Computed values

Al(CH3)Br(a) → Al(CH3)(a) + Br(a) on the Mo(110) facet by r2SCAN+rVV10//rev-vdW-DF2 (remark: the same calculation in rev-vdW-DF2 missed its lab check; a bond is so stretched that an adsorbate may be little more than its pieces) → forward activation barrier from the adsorbed reactant 0.01 eV
RuH(PF3)4(a) → Ru(PF3)4(a) + H(a) on the Ru(0001) facet by r2SCAN+rVV10//rev-vdW-DF2 (remark: the same calculation in rev-vdW-DF2 missed its lab check; a bond is so stretched that an adsorbate may be little more than its pieces; the barrier may be too low, as DFT didn't follow the whole path) → forward activation barrier from the adsorbed reactant 0.41 eV
the reaction ZnF* → Zn* + F* on Rh(111) by r2SCAN+rVV10//rev-vdW-DF2 (remark: the same calculation in rev-vdW-DF2 missed its lab check; the slab's lower magnetic state isn't used) → forward activation barrier from the adsorbed reactant 0.73 eV